First-principles data

| compound | space group | theory | unit-cell parameter a [Å] | volumetric mass density [g/cm³] | average nearest-neighbour interatomic distance [Å] | minimum atomic pair distance r_min [Å] |
|---|---|---|---|---|---|---|
| cubic Cs2RbScF6 | Fm-3m, No. 225 | HSE06 | 9.451 | 4.015 | 2.357 | 2.021 |